| crystal | space group | case | functional | remark | result |
|---|---|---|---|---|---|
| TaPtSe$_5$ | Cmcm | 2D sheet, 1 layer | DFT (r2SCAN) | doubtful | electronic DOS in a window of about ±0.2 eV centered on the Fermi energy 0.224 states/eV per atom |
| Sc$_5$RuPd$_4$ | P4/mmm | - | DFT (r2SCAN) | - | electronic DOS in a window of about ±0.2 eV centered on the Fermi energy 0.483 states/eV per atom |
| Pt$_6$Ni$_5$P (001) surface | Immm | 5.7 Å film | HSE12s | doubtful: the run may have ended in a false, metastable or unconverged electronic or spin state | electronic DOS in a window of about ±0.2 eV centered on the Fermi energy 0.450 states/eV per atom; spin polarisation near the Fermi level -26.49 %; maximum local spin moment 1.736 Bohr magnetons |
| rock salt yttrium monoselenide (001) surface | - | 5.7 Å film | DFT (PBEsol) | - | electronic DOS in a window of about ±0.2 eV centered on the Fermi energy 0.403 states/eV per atom |
| B2 ScPt (110) surface | - | 11.5 Å film | DFT (r2SCAN) | - | electronic DOS in a window of about ±0.2 eV centered on the Fermi energy 0.542 states/eV per atom |
| Sc3IrGa5 | P-62m | (10-10) surface, 5.7 Å film | HISS | - | electronic DOS in a window of about ±0.2 eV centered on the Fermi energy 0.710 states/eV per atom |
| Ir$_2$Pt (100) surface | I4/mmm | 8.2 Å film | hybrid DFT (HSE06) | - | electronic DOS in a window of about ±0.2 eV centered on the Fermi energy 0.855 states/eV per atom |
| IrRhCo$_2$ | I$\bar{4}$m2 | - | DFT (r2SCAN) | - | electronic DOS in a window of about ±0.2 eV centered on the Fermi energy 1.137 states/eV per atom; mean Fermi velocity ⟨v$_F$⟩ 2.819 10⁵ m/s; spin polarisation near the Fermi level -6.94 %; maximum local spin moment 1.978 Bohr magnetons |
| Sc$_4$RuCu$_2$Ga | R$\bar{3}$m | - | hybrid DFT (HSE06) | - | electronic DOS in a window of about ±0.2 eV centered on the Fermi energy 0.450 states/eV per atom |
| Nb$_4$Au (001) surface | C2/m | 5.4 Å film | hybrid DFT (HSE06) | - | electronic DOS in a window of about ±0.2 eV centered on the Fermi energy 0.716 states/eV per atom |
| Ti$_5$Sb (010) surface | Cmmm | 6.5 Å film | DFT (r2SCAN) | - | electronic DOS in a window of about ±0.2 eV centered on the Fermi energy 2.145 states/eV per atom |
| BaPd$_2$Au (10$\bar{1}$0) surface | R$\bar{3}$m | 5.3 Å film | hybrid DFT (HSE06) | - | electronic DOS in a window of about ±0.2 eV centered on the Fermi energy 0.199 states/eV per atom |
| VCo3Ga2 | P4/mmm | - | hybrid DFT (HSE06) | - | electronic DOS in a window of about ±0.2 eV centered on the Fermi energy 0.402 states/eV per atom |
| Mg$_3$Pd$_2$In (110) surface | P4/mmm | 4.4 Å film | DFT (r2SCAN) | - | electronic DOS in a window of about ±0.2 eV centered on the Fermi energy 0.579 states/eV per atom |
| Ti$_2$VSi$_6$ (001) surface | C222 | 12.9 Å film | DFT (PBEsol) | - | electronic DOS in a window of about ±0.2 eV centered on the Fermi energy 0.560 states/eV per atom |
| SrRhZn | - | (100)-oriented film, about 9 Å thick (on the ordered crystal's own axes), with Cu for the outermost Rh | HSE12s | doubtful | electronic DOS in a window of about ±0.2 eV centered on the Fermi energy 0.560 states/eV per atom |
| Ta$_2$Fe$_3$Co | - | (10$\bar{1}$0)-oriented film, about 12 Å thick (on the ordered crystal's own axes), with Ru for the outermost Fe | DFT (PBEsol) | - | electronic DOS in a window of about ±0.2 eV centered on the Fermi energy 1.230 states/eV per atom; spin polarisation near the Fermi level -5.50 %; maximum local spin moment 1.658 Bohr magnetons |
| Ti$_4$Ir$_3$ | - | (10$\bar{1}$0)-oriented film, about 13 Å thick, with Nb for the outermost Ti | DFT (PBEsol) | doubtful: the average over energy may be far from the value at the Fermi level itself, and can even change the other way | electronic DOS in a window of about ±0.2 eV centered on the Fermi energy 0.750 states/eV per atom |
| Ca$_3$Mg$_2$In$_2$ | Immm | - | HSE12s | - | electronic DOS in a window of about ±0.2 eV centered on the Fermi energy 0.382 states/eV per atom |
| Hf$_4$C$_3$N | - | (110)-oriented film, about 11 Å thick ({100} on the underlying cubic axes), with Ge for the outermost C | HSEsol | - | electronic DOS in a window of about ±0.2 eV centered on the Fermi energy 0.236 states/eV per atom |
| Ni$_2$In$_2$Bi | P3m1 | - | MS-PBEl | - | electronic DOS in a window of about ±0.2 eV centered on the Fermi energy 0.481 states/eV per atom |
| Fe$_2$Pd$_6$Ag | - | (001)-oriented film, about 8 Å thick (on the ordered crystal's own axes), with Co for the outermost Fe | DFT (PBEsol) | - | electronic DOS in a window of about ±0.2 eV centered on the Fermi energy 1.408 states/eV per atom; spin polarisation near the Fermi level -74.90 %; maximum local spin moment 2.247 Bohr magnetons |
| Pd8Au3 | - | (100) film, about 8 Å thick ({510} on the underlying cubic axes), with Ag for the outermost Pd | hybrid DFT (HSE06) | - | electronic DOS in a window of about ±0.2 eV centered on the Fermi energy 0.511 states/eV per atom |
| Sc$_5$Fe (110) surface | C2/m | 12.2 Å film | hybrid DFT (HSE06) | - | electronic DOS in a window of about ±0.2 eV centered on the Fermi energy 0.877 states/eV per atom |
| In2 La1 Y1 Zn2 | P-3m1, no. 164 | (11-20) facet, 7.0 Å thick film | DFT (PBEsol) | - | electronic DOS in a window of about ±0.2 eV centered on the Fermi energy 0.998 states/eV per atom |
| PtPd8As2 | C2/m | (110) surface, 7.7 Å film | r2SCAN+SOC | - | electronic DOS in a window of about ±0.2 eV centered on the Fermi energy 0.603 states/eV per atom |
| La$_2$Pd$_2$Sn | - | (100)-oriented film, about 12 Å thick (on the ordered crystal's own axes) | DFT (r2SCAN) | - | electronic DOS in a window of about ±0.2 eV centered on the Fermi energy 0.525 states/eV per atom |
| RhNi3 | I4/mmm | - | vdW-DF2 | - | electronic DOS in a window of about ±0.2 eV centered on the Fermi energy 1.533 states/eV per atom; mean Fermi velocity ⟨v$_F$⟩ 2.271 10⁵ m/s; spin polarisation near the Fermi level -24.03 %; maximum local spin moment 0.672 Bohr magnetons |
| TaCo$_2$NiSi$_5$ (11$\bar{2}$0) surface | P3m1 | 5.7 Å film | hybrid DFT (HSE06) | - | electronic DOS in a window of about ±0.2 eV centered on the Fermi energy 0.370 states/eV per atom |
| Sc$_2$Hf$_3$N$_4$ (10$\bar{1}$1) surface | P$\bar{3}$m1 | 10.8 Å film | BEEF-vdW | - | electronic DOS in a window of about ±0.2 eV centered on the Fermi energy 0.353 states/eV per atom |
| Ag$_8$Sb (100) surface | I4/mmm | 17.4 Å film | DFT (LDA) | - | electronic DOS in a window of about ±0.2 eV centered on the Fermi energy 0.319 states/eV per atom |
| La$_3$Co (100) surface | Pnma | 3.5 Å film | DFT (r2SCAN) | - | electronic DOS in a window of about ±0.2 eV centered on the Fermi energy 1.739 states/eV per atom |